DFT results

trigonal TiSnS4 (P3m1), vanadium on the Ti site, sublattice concentration 1/4; PBE+D3(BJ); net spin magnetic moment per cell: 1.002 Bohr magnetons; largest on-site spin moment: 0.984 Bohr magnetons
monoclinic Sc3In2N5 (C2/m), Ti on the In site (Ti_{In}), sublattice concentration 1/6; DFT-PBE (remark: doubtful); net spin magnetic moment per cell: 0.316 Bohr magnetons; largest on-site spin moment: 0.128 Bohr magnetons
hexagonal K3Cl2Br (P-6m2), neutral vacant K site (Va_{K}) (next to 6 Cl), supercell size: 24 atoms; PBE0 (remark: doubtful); net spin magnetic moment per cell: 0.001 Bohr magnetons; largest on-site spin moment: 0.012 Bohr magnetons
rutile HfO2 (P42/mnm), N on the O site (N_{O}), sublattice concentration 1/16; LAK; net spin magnetic moment per cell: 1 Bohr magnetons; largest on-site spin moment: 0.563 Bohr magnetons
2H-SiC (P63mc), Ga on the Si site (Ga_{Si}), sublattice concentration 1/18; DFT-PBE (remark: doubtful); net spin magnetic moment per cell: 0.244 Bohr magnetons; largest on-site spin moment: 0.013 Bohr magnetons
InAlAs2 (P1), neutral In vacancy (site 2 of 3), 24-atom cell; DFT (LDA) (remark: doubtful); net spin magnetic moment per cell: 0.002 Bohr magnetons; largest on-site spin moment: 0.000 Bohr magnetons
tetragonal Cu2HgSnS4 (I-42m), neutral vacant Sn site (Va_{Sn}), supercell size: 32 atoms; PBE+D3(BJ) (remark: doubtful: the moment doesn't fit the electron count, so bands are partly filled on this k-mesh); net spin magnetic moment per cell: 0.882 Bohr magnetons; largest on-site spin moment: 0.066 Bohr magnetons
rock-salt KCl, Se on the Cl site (Se_{Cl}), sublattice concentration 1/16; DFT-r2SCAN; net spin magnetic moment per cell: 1 Bohr magnetons; largest on-site spin moment: 0.504 Bohr magnetons
monoclinic SnSi2Ge3 (Cm), Ta on the Sn site (Ta_{Sn}), sublattice concentration 1/5; DFT-PBEsol; net spin magnetic moment per cell: 1 Bohr magnetons; largest on-site spin moment: 0.536 Bohr magnetons
tetragonal ZrTiO4 (I-4m2), In on the Ti site (In_{Ti}), sublattice concentration 1/5; revPBE; net spin magnetic moment per cell: 1 Bohr magnetons; largest on-site spin moment: 0.186 Bohr magnetons
AlS (P63mc), I substituting for S (site 1 of 4), 1 in 24; r2SCAN+rVV10 (remark: doubtful); net spin magnetic moment per cell: 0.375 Bohr magnetons; largest on-site spin moment: 0.018 Bohr magnetons
cubic MgZn3Te4 (P-43m), neutral H interstitial (H_{i}), supercell size: 32 atoms; HSEsol (remark: doubtful); net spin magnetic moment per cell: 1 Bohr magnetons
rhombohedral Ge3Si3N8 (R3), neutral vacant N site (Va_{N}) (next to 3 Si), supercell size: 28 atoms; DFT (LDA); net spin magnetic moment per cell: 0.999 Bohr magnetons; largest on-site spin moment: 0.188 Bohr magnetons
tetragonal PbCdPF (P4/nmm), neutral Pb-on-P antisite (Pb_{P}), supercell size: 32 atoms; DFT (LDA) (remark: doubtful); net spin magnetic moment per cell: 0.169 Bohr magnetons; largest on-site spin moment: 0.047 Bohr magnetons
HfZrTi2O8 (P2), neutral H interstitial, 36-atom cell; DFT-PBE (remark: doubtful); net spin magnetic moment per cell: 0.455 Bohr magnetons; largest on-site spin moment: 0.115 Bohr magnetons
rhombohedral Sc2InAlO6 (R3), neutral Sc self-interstitial (Sc_{i}), supercell size: 40 atoms; DFT-PBEsol (remark: doubtful); net spin magnetic moment per cell: 0.101 Bohr magnetons; largest on-site spin moment: 0.009 Bohr magnetons
rhombohedral Sc2GaAlO6 (R3), Hf on the Sc site (Hf_{Sc}) (site 1 of 2), sublattice concentration 1/8; DFT-PBEsol (remark: doubtful: the moment doesn't fit the electron count, so bands are partly filled on this k-mesh); net spin magnetic moment per cell: 0.557 Bohr magnetons; largest on-site spin moment: 0.059 Bohr magnetons
wurtzite InN (P63mc), neutral vacant In site (Va_{In}), supercell size: 36 atoms; WC; net spin magnetic moment per cell: 2.937 Bohr magnetons; largest on-site spin moment: 0.669 Bohr magnetons
monoclinic GeSi2N4 (P21/m), neutral H interstitial (H_{i}), supercell size: 28 atoms; DFT-PBEsol (remark: doubtful); net spin magnetic moment per cell: 0.167 Bohr magnetons; largest on-site spin moment: 0.019 Bohr magnetons
CoCl2 (C2/m), Cu substituting for Co, 1 in 12; DFT-HSE06 (remark: doubtful); net spin magnetic moment per cell: 4 Bohr magnetons; largest on-site spin moment: 2.690 Bohr magnetons
C, substitutional P dopant (P_{C}) in a sheet, with 12.5% phosphorus; PBE+D3 (remark: doubtful: the moment doesn't fit the electron count, so bands are partly filled on this k-mesh); net spin magnetic moment per cell: 0.755 Bohr magnetons; largest on-site spin moment: 0.182 Bohr magnetons
trigonal TiSiC2 (P3m1), P on the C site (P_{C}) (next to 1 Si and 3 Ti), (0001) biaxial strain ε∥ = -1.5% (ordered-cell indexing), 1 of 16 sublattice sites; B3LYP (remark: doubtful); net spin magnetic moment per cell: 0.500 Bohr magnetons; largest on-site spin moment: 0.114 Bohr magnetons
GeSi3O8 (P2/m), neutral Ge vacancy, 48-atom cell; TPSS (remark: doubtful: the moment doesn't fit the electron count, so bands are partly filled on this k-mesh); net spin magnetic moment per cell: 3.283 Bohr magnetons; largest on-site spin moment: 0.318 Bohr magnetons
Ga4Se3S (P3m1), As substituting for S, 1 in 4; DFT (LDA) (remark: doubtful); net spin magnetic moment per cell: 0.001 Bohr magnetons; largest on-site spin moment: 0.000 Bohr magnetons